Calculated properties

[DFT-HSE06] monoclinic V16AsSe15 (Cm, #8): calculated bandgap = 0.38 eV
[an optimally tuned hybrid (PBE-based)] orthorhombic Y2Ti3O9 (Pnma, #62): tuned short-range Fock exchange fraction α = 22.4 %, quadratic spread of the Wannier function used to tune the functional = 1.13 Å²
[r²SCAN+rVV10] orthorhombic CsSmCdTe3 (Cmcm, #63), (010) surface (remark: 4f levels left out): semilocal electron affinity χ = E_vac − EC = 1.30 eV, ionization potential (semilocal DFT) = 2.93 eV
[DFT-r2SCAN] D024 HfPt3 (P63/mmc): net magnetic moment μ = 0.00 μB per atom
[DFT-r2SCAN] V2SnC MAX phase (P63/mmc): B0 = 138 GPa
[DFT-r2SCAN] monoclinic Li5GaGe2O8 (Pc, #7): V/N = 10.5 Å³/atom
[r²SCAN+D4] orthorhombic BiSbS3 (Pnma, #62), (100) surface: surface energy σ = 0.22 J/m^2
[r²SCAN+U+rVV10] trigonal MnSn2I6 (P-31m, #162): V/N = 38.8 Å³/atom
[DFT-r2SCAN] orthorhombic Zr3TaN2 (Cmcm, #63), (332) surface: surface energy σ = 2.46 J/m^2
[DFT-r2SCAN] body-centered cubic rhenium: enthalpy of formation = 0.27 eV per atom
[DFT-r2SCAN] rhombohedral Mo2O3 (molybdenum sesquioxide) (R-3c, #167): enthalpy of formation = -1.87 eV per atom
[r²SCAN, harmonic] BeGeAs2 (I-42d): lowest Γ-point optical phonon frequency (r2SCAN, negative if imaginary) = 106 1/cm, largest vibrational wavenumber at the Brillouin-zone centre (r2SCAN, LO shift omitted) = 542 1/cm, min. cell-doubling phonon freq. (r2SCAN, imaginary as negative) = 78 1/cm, largest-magnitude imaginary frequency in the r2SCAN phonon spectrum (shown as negative, 0 if none) = 0 1/cm, highest frequency in the r²SCAN phonon dispersion = 546 1/cm, first moment of the normalized r2SCAN phonon density of states = 264 1/cm
[HSE06+D3] monoclinic SrAlSiN3 (P2_1, #4): calculated bandgap = 4.63 eV
[the study of a defect in DD-RSH-CAM (with r²SCAN's lattice and size correction)] wurtzite cadmium telluride (P6_3mc, #186), H_{i}: EC − ED (DD-RSH-CAM) = 0.45 eV, DD-RSH-CAM acceptor transition level of the defect relative to the valence band maximum = 1.49 eV, DD-RSH-CAM energy separation between the deepest defect level and the nearer of the VBM and CBM = 0.45 eV, E_f(H_i⁺) at the VBM (DD-RSH-CAM, relative to H2 gas) = 0.87 eV
[DFT-PBEsol] NiAs-type IrSb: enthalpy of formation = -0.17 eV per atom
[DFT-HSE06] trigonal LiTmTe2 (P-3m1, #164) (remark: 4f levels left out): calculated bandgap = 1.61 eV